Calculated properties

SevenNet-l3i5 (machine-learned potential) predicts that a P<sub>Si</sub> center (site 2 of 4) in tin silicide SnSi<sub>4</sub> [No. 15] (substituted fraction x = 1/24) has a substitution energy of -0.10 eV.

DFT-r2SCAN gives a Nb<sub>Pt</sub> center in L12 VPt<sub>3</sub> (substituted fraction x = 1/24) a substitution energy of -0.20 eV.

PET-OMAD-S (machine-learned potential) predicts that a Pd<sub>Cu</sub> center in Y<sub>2</sub>ScNiCu<sub>2</sub>Al<sub>3</sub> [No. 38] (substituted fraction x = 1/8) has a substitution energy of -1.27 eV.

SOGGA gives a Hf<sub>Ti</sub> center (site 2 of 3) in titanium tantalum aluminum carbide Ti<sub>3</sub>TaAl<sub>2</sub>C<sub>2</sub> [No. 156] (substituted fraction x = 1/12) (remark: doubtful: it includes the strain energy of another functional's geometry) a substitution energy of 0.22 eV.